InAg<sub>2</sub>BaSe<sub>4</sub>(100) surface [I-42m], 10.8 Å film by r2SCAN+D3(BJ)-ATM+SOC → work function 5.79 eV
CoAuIn<sub>2</sub>Sb<sub>2</sub>, (11-20) surface slab, about 9 Å thick (on the ordered crystal's own axes), with Ga for the outermost In by DFT-HSE06 → work function 4.55 eV
Hf<sub>3</sub>O(11-20) surface [P6<sub>3</sub>22], 11.0 Å film by r2SCAN+D3(BJ) → work function 3.45 eV
Ta<sub>3</sub>B<sub>2</sub>(101) surface [P4/mbm], 4.3 Å film by HSE12s → work function 3.79 eV
TiMoN [P4/nmm], (100) surface, 7.6 Å film by DFT (LDA) → work function 3.84 eV
IrZr<sub>2</sub>P(001) surface [P2<sub>1</sub>/m], 21.2 Å film by DFT-r2SCAN → work function 2.29 eV
HfTaB4 [P6/mmm], (11-20) surface, 9.3 Å film by DFT-PBEsol → work function 4.90 eV
ScAuAg [P4/nmm], (100) surface, 8.8 Å film by optB88-vdW → work function 4.10 eV
WV(110) surface [P4/nmm], 8.7 Å film by DFT-PBEsol → work function 4.90 eV
Ti<sub>2</sub>HfTe<sub>6</sub> [P-31m], ultrathin sheet, 4 layers by HSE06+D3(BJ) (remark: doubtful) → work function 4.79 eV
Al<sub>2</sub>In(11-20) surface [P-3m1], 6.0 Å film by DFT-r2SCAN → work function 4.20 eV
GaV<sub>2</sub>C(11-20) surface [R3m], 4.3 Å film by DFT-r2SCAN → work function 4.16 eV
CuTi<sub>5</sub>(100) surface [Cmmm], 6.0 Å film by DFT-HSE06 → work function 3.81 eV
RhRuSrP<sub>2</sub>(100) surface [I-4m2], 5.9 Å film by HSE03 → work function 4.09 eV
Ti<sub>2</sub>La<sub>3</sub>N<sub>6</sub>(101) surface [I4/mmm], 7.7 Å film by DFT (LDA) → work function 4.28 eV
NbCaB<sub>4</sub>, (11-20) surface slab, about 8 Å thick, with Sr for the outermost Ca by DFT-PBEsol → work function 3.08 eV
FeV<sub>11</sub>(001) surface [Immm], 6.2 Å film by DFT-HSE06 → work function 5.00 eV
CuPd<sub>2</sub>Sc(100) surface [I4/mmm], 8.0 Å film by HSEsol → work function 3.95 eV
InZn<sub>2</sub>Sb<sub>2</sub>(11-20) surface [P-3m1], 8.6 Å film by DFT-r2SCAN → work function 4.76 eV
ordered Hf<sub>0.75</sub>Ti<sub>0.25</sub>S<sub>0.75</sub>Se<sub>1.25</sub>, Sb dopant on a Se site (site 1 of 5) in a sheet, 1 in 15 by DFT-r2SCAN (remark: doubtful) → work function 5.68 eV
MoTiNb<sub>2</sub>C<sub>4</sub>(100) surface [I-4m2], 8.8 Å film by HISS → work function 3.77 eV
Ti3Ni2Si4 [C2/m], (001) surface, 20.4 Å film by DFT-HSE06 → work function 3.88 eV
Al<sub>3</sub>MoTi<sub>2</sub>(100) surface [Cmmm], 6.1 Å film by DFT-HSE06 → work function 4.31 eV
Au2Ag [I4/mmm], (001) surface, 12.3 Å film by BEEF-vdW → work function 5.18 eV
MoScC<sub>2</sub>, (11-20) surface slab, about 8 Å thick (on the ordered crystal's own axes) by DFT-PBEsol → work function 3.70 eV
Sc3Pd2Zn3 [P-62m], (10-10) surface, 11.9 Å film by HISS+SOC → work function 3.44 eV
AlZnPd<sub>2</sub>Sr(100) surface [I-4m2], 6.3 Å film by OFR2 → work function 3.65 eV
Fe<sub>2</sub>Ru<sub>2</sub>V<sub>3</sub>(0001) surface [R-3m], 5.9 Å film by DFT-r2SCAN (remark: doubtful) → work function 4.02 eV
Mn2FeGe [F-43m], (110) surface, 4.0 Å film by DFT-PBEsol → work function 4.34 eV
Sn<sub>3</sub>Pd<sub>3</sub>Mg<sub>2</sub>(11-20) surface [P6<sub>3</sub>/mcm], 7.9 Å film by BEEF-vdW → work function 4.73 eV
Y<sub>6</sub>C<sub>2</sub>N(010) surface [C2/m], 7.1 Å film by r2SCAN+SOC → work function 2.92 eV
Cu<sub>2</sub>Sr<sub>3</sub>Ge<sub>3</sub>(010) surface [Cmcm], 11.4 Å film by DFT-r2SCAN → work function 3.09 eV